Computed values

According to HSE06 on r2SCAN geometries, an O atom (neighbours Ga at 1.85 Å (which has 4 O), Ga at 1.85 Å (4 O), In at 2.26 Å (5 O); 2.37 Å from the defect) at an O vacancy (charge +2; the missing O was bonded to 2 Ga and 1 Zn; nearest metals Ga at 2.1 Å, Ga at 2.7 Å, Zn at 2.7 Å, Ga at 3.4 Å and Zn at 3.9 Å) in non-crystalline InGaZnO₄ formed by cooling at 270 kelvin per picosecond (remark: such values missed their lab check; a learned potential made the glass) has a ¹⁷O quadrupole coupling constant (C_Q) of 5.98 MHz and an electric field gradient asymmetry parameter of 0.43.

At the optB86b-vdW on r2SCAN geometries level, Li impurity in dititanium nitride (Ti₂N) (space group P4₂/mnm) (rich limits set by the pure elements or spontaneous vacancies, ignoring other compounds) (remark: the same calculation in r2SCAN missed its lab check) shows an equilibrium activation energy for diffusion by the Ti vacancy mechanism, relative to its most stable site (Ti-rich limit) of 5.89 eV and an equilibrium Ea for Ti-vacancy-assisted diffusion from the ground-state site, N-rich of 3.71 eV.

According to r2SCAN ΔSCF on HSE06 geometries, an O atom (bonded to 1 H at 1.04 Å, 1 C at 1.53 Å and 1 Si at 1.79 Å; bonded to the added H; 0.3 Å into the amorphous SiO2 from the interface) at interstitial H (charge +1; 0.5 Å into the amorphous SiO2 from the interface) in a stack of SiO₂ layer on the 4H-SiC(11̄00) surface (remark: atoms' shifts narrowly missed their lab check; one small model of the interface) has an O 1s binding energy shift with respect to the same atom without the defect of 2.96 eV.

At the r2SCAN+rVV10//rev-vdW-DF2 level, CH₂OH* → HCHO* + H* on Rh(211) (remark: not checked against measurements; the slab's lower magnetic state isn't used) shows a reaction energy E_rxn, non-interacting separate adsorbates of -0.26 eV.

At the transition-state theory on r2SCAN+rVV10 level, the reaction [CH3O]* + Ru(PhEt)(Et-chd) → [CH3O]Ru(PhEt)* + Et-chd (Ru(PhEt)(Et-chd) = (1-ethyl-1,4-cyclohexadiene)(ethylbenzene)ruthenium) at a full inhibitor layer of trimethoxy(propyl)silane (bound by Si(nPr)(OMe)3 → SiC5H13O2* + CH3O*; 1.7 per nm²) on clean (100)-oriented TiN surface (1.78 nm² cell, gas at 10 Pa) (remark: not checked against measurements; a spectator ligand has slipped on or left its metal; the separated products may be too high; with estimated vibrations) shows an activation energy from the local Arrhenius slope for gaseous product desorption at 250 °C of 0.65 eV, a base-10 logarithm of the Arrhenius A factor for release of the gaseous product from the surface, in s⁻¹, at 250 °C of 14.5 and a log10(k_des/s⁻¹) of the gaseous product at 250 °C of 8.2.

At the harmonic transition-state theory on optB88-vdW//rev-vdW-DF2 level, the reaction Rh(Me-amd)(CO)* → Rh(CO)* + Me-amd* on Si-terminated MnP-type RhSi(011) (axes b < a < c) (Me-amd: N,N'-dimethylacetamidinate) (remark: the same calculation in rev-vdW-DF2 missed its lab check on barriers) shows a lg(k_fwd/s⁻¹) at 200 °C of 8.0, a lg(k_fwd/s⁻¹) at 300 °C of 8.7, a lg(k_fwd/s⁻¹) at 400 °C of 9.3 and a log10 kb (s⁻¹ per site, unit coverages) at 300 °C of 8.8.

According to GGA-PBEsol, wurtzite AlN with 25% Sc on the cation sublattice, the Sc atoms filling neighboring basal planes in turn (stress-free, Al36Sc12N48 cell) (remark: the same calculation in r2SCAN+rVV10 missed its lab check) has an ion-clamped dielectric constant perpendicular to c of 5.36 and an out-of-plane optical dielectric constant (parallel to c) of 5.35.

At the PBE0-D3(BJ)//ωB97X-D3(BJ) level, the gas-phase dissociation MoCl3(OMe) → MoCl3 + OCH3 (remark: not checked against measurements) shows a bond dissociation energy at 0 K of 3.16 eV.

According to r²SCAN, the intrinsic stacking fault on (111) in CdSe (space group F-43m) (repeated every 50 Å) (remark: not checked against measurements; a shift away from the gap comes only from the repetition) has a theoretical band-gap shrinkage of -0.004 eV, a ΔEv relative to the perfect crystal of 0.004 eV and a ΔEc relative to the perfect crystal (positive = higher in energy) of 0.008 eV.

According to rev-vdW-DF2, Ir(acac)(CO)2 adsorbed on Ir(111) precovered with 11.2 Al per nm² (1.61 nm² cell, acac: acetylacetonate) (remark: the surface itself rearranges; a bond is so stretched that an adsorbate may be little more than its pieces; the layer rearranges into a higher form than its reference, and a lower one may exist; it may split as it lands; the search may have missed a lower arrangement of the layer) has a minimum adsorbate–surface Ir–Al distance of 2.46 angstrom, a minimum adsorbate–surface O–Al distance of 1.78 angstrom, a minimum adsorbate–surface C–Al distance of 2.09 angstrom, a maximum C–C bond distance in the adsorbate of 1.53 angstrom, a length of the longest C-O bond within the adsorbed species of 1.48 angstrom and a length of the longest Ir-C bond within the adsorbed species of 1.93 angstrom.

According to r2SCAN+rVV10, SF₄ on an otherwise clean Mo(110) surface (coverage 0.89 per nm², intact) (remark: at best metastable, as a reacted form is lower in r2SCAN+rVV10) has a q_ads (Bader, net) of -0.08 e and an adsorption-induced work function change of -0.76 eV.

According to PBEsol ΔSCF on r2SCAN+rVV10 geometries, an F atom (in HF, which has no bond to the surface; bonded to H; donating an H bond to F) of reacted F2 (split into HF (with H from the slab, with no bond to the surface) and F (on Ru)) on H-covered Ru(0001) (θ = 1 ML, fcc sites) (coverage 0.99 per nm²) (remark: its lab check passed, but had no case like this; other products may be lower) has an EB(F 1s) (EF = 0, calibrated to one experimental line) of 685.29 eV.

At the HSE06 on r2SCAN geometries level, an O atom (neighbours In at 2.12 Å (which has 6 O), In at 2.17 Å (5 O), In at 2.26 Å (6 O), In at 2.27 Å (5 O); 2.76 Å from the defect) at an O vacancy (charge +2; the missing O was bonded to 2 In and 1 Ga; nearest metals In at 2.4 Å, In at 2.5 Å, Ga at 3.0 Å, In at 3.2 Å and Ga at 3.4 Å) in amorphous InGaO_x (In/Ga = 3/1) (remark: such values missed their lab check; a learned potential made the glass) shows a ¹⁷O quadrupole coupling constant (C_Q) of 2.59 MHz and an electric field gradient asymmetry parameter of 0.67.

According to r²SCAN, an O atom (neighbours Ga at 1.88 Å (which has 4 O), In at 2.12 Å (5 O), In at 2.27 Å (6 O), In at 2.51 Å (5 O); 2.84 Å from the defect) at an O vacancy holding one H (charge +1; as H on metal; the missing O was bonded to 3 In and 1 Ga; nearest metals In at 2.0 Å, Ga at 2.0 Å, In at 2.7 Å, In at 3.3 Å and Ga at 3.6 Å) in a-InGaZnO (In:Ga:Zn = 2:1:1) (remark: such values missed their lab check; a learned potential made the glass) has a ¹⁷O quadrupole coupling constant (C_Q) of -1.61 MHz and an electric field gradient asymmetry parameter of 0.77.

According to transition-state theory on ωB97M-V//r2SCAN+rVV10 with a CCSD(T) cluster correction, the reaction O-H* + (O)2SiCl2* → (O)3SiCl* + HCl (later ligand exchange; following O-H* + SiCl4 → O-SiCl3* + HCl and then O-H* + O-SiCl3* → (O)2SiCl2* + HCl; the grafted Si is bonded to two O of the surface) on OH-terminated amorphous SiO₂ (4.1 OH/nm²) (1.45 nm² cell) (remark: r2SCAN+rVV10 missed its lab check on barriers; a higher saddle may lie on the way; may be largely strain; one patch of a glass that a learned potential made) has a log10(k/s⁻¹) at 100 °C of -15.1, a log10(k/s⁻¹) at 200 °C of -9.4, a log10(k/s⁻¹) at 300 °C of -5.6 and a log10(k/s⁻¹) at 400 °C of -3.0.

At the HSE06 level, zinc substituting for boron in Al₇BN₈ (space group Cm) (atomically ordered alloy) (remark: not checked against measurements) shows an E_ZPL (electron capture, initial charge 0) of 4.50 eV, a Franck–Condon relaxation energy on electron trapping by the 0 charge state of 0.65 eV, an average vibrational quantum for electron capture by a centre of charge 0 of 77 meV, a lower bound on the HR factor for electron capture at charge 0 of 8.5, a configuration-coordinate crossing-point barrier for electron capture by the 0 charge state of 5.68 eV and a vertical emission energy for radiative electron capture by the 0 state of 3.85 eV.

At the ωB97M-V/C-PCM//B3LYP-D4 level, hydrolytic cleavage of the germanium–silicon bond of the SiGe model compound GeF₃-SiH₃ by H2O in an aqueous medium (3 further explicit waters, in pure water, associative path) (remark: this method missed its lab check; ωB97M-V's barriers for Ge and SiGe are far above those from measured etch rates) shows an activation free energy at 25 °C (largest rise from the reactants or any earlier minimum) of 193.1 kJ mol⁻¹ and a decadic logarithm of the Eyring–Polanyi rate per bond in s⁻¹ at 25 °C in neat water of -21.0.

At the PBEsol ΔSCF on r2SCAN+rVV10 geometries level, a C atom (bonded to O and 2 C, and to Ge of the surface) of intact adsorbed acetylacetone (enol) on Ge(100)-p(2×2) (clean, buckled dimers) (coverage 0.78 per nm²) (remark: not checked against measurements) shows a C 1s binding energy shift vs. gas-phase acetylacetone (reference C bonded to O and 2 C, bond lengths to non-H atoms 1.31, 1.38 and 1.49 Å) of -2.49 eV.

At the GGA-PBEsol level, two CsCl-type NiAl(110) electrodes joined by 3.4 C atoms per nm² (listed from the bottom up, close-packed rows parallel) (remark: the same calculation in r2SCAN missed its lab check; an idealized interface) shows a W_sep,min of 3.32 J m⁻².

At the HSE06 level, a Pt(111)/a-SiO₂/Pt(111) stack (interface 2) (remark: one small model of the interface; run without spin; this method failed its lab check on electron barriers) shows a hole barrier height from the Fermi level to the oxide VBM of 3.39 eV.

According to rev-vdW-DF2 with HSE06 band edges, interstitial N in monoclinic HfO2 (space group P21/c) (with the pure elements as reservoirs) (remark: a lower state may be missing; not checked against measurements) has a defect formation energy at mid-gap of 4.15 eV and a most stable charge state with the Fermi level at midgap of -1 e.

According to scalar-relativistic r2SCAN, an isolated pair of neutral Sn and Ba atoms (lowest electronic state found, classical scattering by the repulsive part of the potential, Ba striking Sn at rest, by laboratory energy) (remark: not checked against measurements) has a stopping cross section due to elastic nuclear collisions at 216 eV of 655 eV Å², a stopping cross section due to elastic nuclear collisions at 647 eV of 1220 eV Å², a stopping cross section due to elastic nuclear collisions at 2157 eV of 2280 eV Å² and a stopping cross section due to elastic nuclear collisions at 6470 eV of 3650 eV Å².

At the HSE06 (partly with r2SCAN force constants) + T-matrix and Boltzmann transport level, F on O's site in alpha-Al2O3 (space group R-3c) (charge +1, no free-carrier scattering, 1e20 defects/cm³, averaged over directions) (remark: the same calculation in r2SCAN missed its lab check on dopants that give free carriers; the defect's scattering is probably a little low) shows a drop in κ_lat at T = 300 K of 6.3 % and an increase in inverse thermal conductivity at 300 K of 1.8 m K/kW.

At the ωB97M-V/C-PCM//B3LYP-D4 level, the reaction HCl + In(OH)₂(SbH₂)(H₂O) → InCl(OH)₂(H₂O) + SbH₃ in aqueous solution (undissociated molecules at 1 mol/L in pure water, no explicit solvent) (remark: checked against only a few measurements) shows a reaction Gibbs energy ΔrG at 25 °C of -33.7 kJ mol⁻¹.

At the LAK + Boltzmann transport with a constant mean free path level, 1T-hafnium ditelluride (space group P3̄m1) (r2SCAN structure) (remark: not checked against measurements; without dispersion, so weakly bound layers or chains may lie too far apart; its Fermi surface is small, so slight doping could change this greatly; it has a gap, or nearly one, in some functional, so may be no metal; the lattice has imaginary phonons at 295 K in one or more functionals) shows a transverse ordinary magnetoresistance Δρ/ρ0 (three-axis mean, B × mean free path = 100 T·nm) of 6.9 %, a transverse ordinary magnetoresistance Δρ/ρ0 (three-axis mean, B × mean free path = 1000 T·nm) of 270 %, a relative resistivity change from orbital motion in a longitudinal magnetic field, averaged over three axes at Bℓ = 100 T nm of 1.6 % and a relative resistivity change from orbital motion in a longitudinal magnetic field, averaged over three axes at Bℓ = 1000 T nm of 22 %.

At the GGA-PBEsol level, HfO₂ in the tetragonal P42/nmc structure with La replacing 6.25% of the cations, charge-balanced by vacancies on 1.56% of the O sites (clamped to the polar phase's (001) plane at -2% biaxial strain, in its own lowest orientation, one quasi-random Hf30La2O63 cell) (remark: the same calculation in r2SCAN+rVV10 missed its lab check; the tetragonal cell is distorted, and is tetragonal only on average) shows a one third of the trace of the static dielectric tensor at fixed strain of 31.4, a static εzz at fixed strain (z along both the film normal and the fourfold axis) of 23.9, a smallest eigenvalue of the static εr tensor at zero strain change of 23.9, a middle eigenvalue of the static dielectric tensor at fixed strain of 30.1 and a largest principal static εr at constant strain of 40.2.

According to ωB97M-V//ωB97X-D3(BJ), ZrI₃⁻(g) → ZrI₂⁻(g) + I(g) (remark: not checked against measurements; includes a large, rough spin-orbit shift; a ground state's spin is unsure) has a fragmentation energy at 0 K of 3.76 eV.

According to r2SCAN+rVV10, monoclinic (P21/c) ZrO₂ with La on 12.5% and Ti on 6.25% of cation sites and compensating vacancies on 3.12% of O sites (stress-free, one quasi-random Zr26La4Ti2O62 cell) has a β of 98.2 degrees and a unit-cell volume per cation site of 35.94 Å³.

At the LAK level, V_O defect in a stack of m-ZrO₂(010) sandwiched between TiN(001) electrodes, with added O at an areal density of 5.5 nm⁻² (4.2 Å from the electrode's outer plane at interface 2, in the monoclinic ZrO2, at a site bonded to 3 Zr, 9.2×10¹³ per cm²) (remark: one site in one model; only its sign was checked against measurements) shows a change in the barrier to electrons at the gate electrode (positive when the effective work function goes up) of -0.35 eV.

At the GGA-PBEsol level, the band of the bend of NH bonded to two Si (mixed with the antisymmetric Si-N stretch of NH bonded to two Si; the higher in wavenumber of 2 such; 9 modes per cell) on β-Si₃N₄(0001) with surface densities of 6.0 nm⁻² for NH₂ and 6.0 nm⁻² for NH (1.5 nm² cell) (remark: not checked against measurements) shows an IR band intensity per simulation cell (electric field along the surface normal) of 96 km/mol.

At the CCSD(T)//ωB97X-D3(BJ) level, Mg–S bond cleavage on electron attachment to gas-phase MgS giving S⁻ and neutral Mg (remark: not checked against measurements) shows a thermochemical threshold at 0 K of 0.07 eV.

According to PBEsol + Boltzmann transport, pristine, atomically flat Cu(311) surface of fcc Cu (primitive surface cell) (remark: the same calculation in r2SCAN missed its lab check) has a surface diffuseness 1 − p (0 = fully specular) of 0.471, a surface-scattering contribution to the resistivity–thickness product per surface, thick-film limit, averaged over current directions of 5.71 μΩ cm nm, a (ρ_film − ρ0)·t/2 for a thick film with two identical surfaces, j ∥ [011̄] of 4.76 μΩ cm nm, a (ρ_film − ρ0)·t/2 for a thick film with two identical surfaces, j ∥ [23̄3̄] of 6.67 μΩ cm nm, a diffuse scattering fraction 1 - p before relaxation (0 for specular scattering) of 0.494 and a (ρ_film − ρ0)·t/2 for a thick film with two identical, totally diffuse surfaces of 12.14 μΩ cm nm.